First-principles data

Compound  Space group  Case  Method  Remark  Result
RbAgO₂ (rubidium silver oxide)  C2/c  P replacing O (PO), 1 in every 16 substituted  r2SCAN  -  total magnetization of the cell 1 μB; maximum site-projected spin moment 0.475 μB
Pd-Ag-Sn compound Pd₅AgSn₃  P6₃/mcm  -  r2SCAN  -  lattice parameter a 7.946 Å; c 5.628 Å; density 10.75 g/cm3; average distance from each atom to its closest neighbor 2.693 Å; shortest interatomic distance d_min 2.636 Å
In₄AlAsSb₄  P1  Cd replacing In (CdIn) (site 2 of 4), 1 in every 12 substituted  r2SCAN  doubtful  energy of substitution 0.61 eV
ScZr7  Immm  (100) surface, 7.8 Å film  r2SCAN+SOC  -  electronic DOS in a window of about ±0.2 eV centered on the Fermi energy 1.166 states/eV per atom
GdLa2O3  P-3m1  (10-10) surface, 12.2 Å film  SevenNet-l3i5 (machine-learned potential)  -  specific surface energy 0.60 J/m²
Mg-Ir compound MgIr₂  P6₃/mmc  neutral antisite Mg on the Ir sublattice (MgIr) (6-fold site), 36-atom host supercell  r2SCAN  -  electronic DOS in a window of about ±0.4 eV centered on the Fermi energy 0.665 states/eV per atom
Sc₂S₃ (scandium sulfide)  Fddd  (001)-oriented surface, 5.5 Å slab  HSE06  -  specific surface energy 0.61 J/m²
Zr5NbC5  C2/m  -  r2SCAN  -  shortest interatomic distance d_min 2.248 Å
Fr₄RbBr₅ (francium rubidium bromide)  Immm  -  r2SCAN  -  mean atomic volume 50.0 A^3/atom
MnPtSe₃S  Pm  -  r2SCAN+rVV10  -  net spin moment 0.50 μB per atom
Ti-Ta-Al compound Ti₃TaAl₄  C2/m  neutral antisite Ti on the Al sublattice (TiAl) (site 2 of 2), 32-atom host supercell  r2SCAN  -  average outward displacement of the defect's nearest neighbors -0.011 Å; maximum host-atom displacement 0.039 Å
SrCu₂As₂ (strontium copper arsenide)  P4/nmm  (100)-oriented surface, 10.6 Å slab  LDA  doubtful: it includes the strain energy of another functional's geometry  specific surface energy 0.95 J/m²